Simulation summary

Within r2SCAN, a (010) slab of Ti₅Nb intermetallic [Amm2] (9.8 Å film) is found to have a surface energy of 1.98 J/m2.

A (110) slab of francium palladium hydride Fr₂PdH₆ [Fm-3m] (9.6 Å film) was studied in PBEsol, where its surface energy equals 0.16 J/m2.

Within PBEsol, a (11-20)-oriented ordered Cd₀.₅Hg₀.₅S surface [R3m] (8.3 Å film) is found to have a surface energy of 0.32 J/m2.

A (110) slab of MnPtCuAl intermetallic [F-43m] (4.2 Å film) was studied in PBEsol, where its surface energy equals 1.68 J/m2.

The (110) surface of Nb5Ir4Pd [P4/mmm] (4.0 Å film) was studied in LDA (remark: doubtful: it includes the strain energy of another functional's geometry), where its surface energy equals 3.15 J/m2.

Within PBEsol, a (010) slab of Ba₂SiO₄ (dibarium silicate) [P2₁/m] (8.5 Å film) is found to have a surface energy of 0.59 J/m2.

Within PBEsol, a (001) slab of chromium germanide CrGe₂ [Pnma] (8.2 Å film) is found to have a surface energy of 2.08 J/m2.

Within optB88-vdW, a (001) slab of TaPd₂ intermetallic [I4/mmm] (12.5 Å film) is found to have a surface energy of 2.18 J/m2.

Within HSE06, a (110) slab of rubidium gold carbide RbAuC₂ [P4/mmm] (9.5 Å film) is found to have a surface energy of 0.13 J/m2.

Within MEAM (force field), the (110) surface of Pt3Ni5 [P4/mmm] (5.6 Å film) is found to have a surface energy of 1.98 J/m2.

A (110) slab of Ti₃TaMn₂ intermetallic [P4/mmm] (8.4 Å film) was studied in HSE06 (remark: doubtful: it includes the strain energy of another functional's geometry), where its surface energy equals 2.66 J/m2.

Within r2SCAN, the (010) surface of In3Al2N2P3 [Imm2] (7.7 Å film) is found to have a surface energy of 0.98 J/m2.

Within r2SCAN, a (101) slab of La₄PdZn intermetallic [P4/mcc] (9.3 Å film) (remark: doubtful: it includes the strain energy of another functional's geometry) is found to have a surface energy of 0.75 J/m2.

Within LDA, a (100)-oriented ordered In₀.₆Ga₀.₄P surface [C2] (13.5 Å film) (remark: doubtful: it includes the strain energy of another functional's geometry) is found to have a surface energy of 1.24 J/m2.

A (100) slab of iron titanium silicide FeTi₂Si₂ [P4/mbm] (9.0 Å film) was studied in BEEF-vdW (remark: doubtful: it includes the strain energy of another functional's geometry), where its surface energy equals 2.40 J/m2.

Within r2SCAN, a (100) slab of yttrium niobium nitride YNbN₂ [Pnma] (5.6 Å film) is found to have a surface energy of 2.46 J/m2.

Within HSE06, a (11-20) slab of magnesium hafnium arsenide MgHfAs₂ [R-3m] (11.4 Å film) (remark: doubtful: it includes the strain energy of another functional's geometry) is found to have a surface energy of 1.09 J/m2.

A (110) slab of manganese iron boride MnFe₂B [I-4] (11.8 Å film) was studied in PBEsol (remark: doubtful), where its surface energy equals 2.97 J/m2.

A (101) slab of lanthanum ruthenium antimonide LaRu₂Sb₂ [I4/mmm] (12.3 Å film) was studied in PBEsol, where its surface energy equals 1.39 J/m2.

A (010) slab of copper nickel oxide Cu₂NiO₃ [Pmmn] (18.7 Å film) was studied in MACE-MPA-0 (machine-learned potential) (remark: not the ground state), where its surface energy equals 1.12 J/m2.

Within PBEsol, a (100) slab of hafnium copper germanide Hf₂CuGe [P2₁/m] (9.9 Å film) is found to have a surface energy of 1.83 J/m2.

Within HSEsol, a (010) slab of TaNb₂Mo₃ intermetallic [Amm2] (9.6 Å film) (remark: doubtful: it includes the strain energy of another functional's geometry) is found to have a surface energy of 3.53 J/m2.

a (010)-oriented ordered Hg₀.₅Zn₀.₅S surface [Cm] (9.8 Å film) was studied in PBEsol, where its surface energy equals 0.35 J/m2.

Within r2SCAN, a (100) slab of V₈Mo intermetallic [I4/mmm] (4.5 Å film) is found to have a surface energy of 2.75 J/m2.

a (010)-oriented ordered GaP₀.₅Sb₀.₅ surface [C2/m] (7.3 Å film) was studied in PET-OMat-S (machine-learned potential) (remark: doubtful), where its surface energy equals 0.43 J/m2.

Within PBEsol, a (001) slab of V₁₁Fe intermetallic [Immm] (18.6 Å film) is found to have a surface energy of 2.86 J/m2.

Within PBEsol, a (110)-oriented rock-salt scandium monoselenide surface [Fm-3m] (3.8 Å film) is found to have a surface energy of 0.91 J/m2.

A (10-10) slab of LaScNi₂Sn₂ intermetallic [P-3m1] (11.5 Å film) was studied in HSE03 (remark: doubtful: it includes the strain energy of another functional's geometry), where its surface energy equals 1.62 J/m2.

A (10-11) slab of Pd₂CuSn₄ intermetallic [R-3m] (11.0 Å film) was studied in PET-OMAD-S (machine-learned potential), where its surface energy equals 0.74 J/m2.

Within HSE06, the (100) surface of BaMgAsF [P4/nmm] (10.9 Å film) is found to have a surface energy of 0.77 J/m2.

The (110) surface of TiW4 [I4/m] (10.0 Å film) was studied in r2SCAN+SOC, where its surface energy equals 4.02 J/m2.

The (100) surface of K2CdCl4 [C2/m] (11.5 Å film) was studied in HSE06, where its surface energy equals 0.18 J/m2.